formula; space group; case; functional; remark; result
SbGaSe2Te; R3m; 2D sheet, 1-layer-thick film; PBE+D3(BJ); -; "mean distance to the closest neighbouring atom 2.764 angstrom; vertical distance between the top and bottom atoms 6.622 angstrom; lattice constant a 3.928 angstrom"
ZrHf2CN2; I4/mmm; -; MACE-MPA-0 (machine-learned potential); -; formation energy -1.6 eV atom⁻¹
ordered Si0.5Sn0.5; P3m1; -; BLYP; doubtful; DOS near E_F (about ±0.4 eV) 0.148 states/eV per atom
NbTiCN; C2/m; (010) facet, 6.1 Å thick layer; r2SCAN; -; "mean distance to the closest neighbouring atom 2.044 angstrom; geometric slab thickness excluding atomic radii 4.654 angstrom; smallest interatomic separation 1.969 angstrom"
CdAgSb; F-43m; (110) facet, 6.9 Å thick layer; PBE; -; DOS near E_F (about ±0.2 eV) 0.401 states/eV per atom
rock-salt AgCl; -; gold substitutional on silver, 1 in every 16 substituted; MACE-MPA-0 (machine-learned potential); -; energy of substitution 0.9 eV
NiCu; P-6m2; -; PBEsol; -; mean Fermi speed 3.468 10⁵ m/s
TiTa2C3; Immm; (001) facet, 9.4 Å thick layer; PBEsol; -; WF 3.9 eV